First-principles data

ScRhAu2 (space group P4/mmm, tetragonal) by AM05 -> ΔEf -0.69 eV atom⁻¹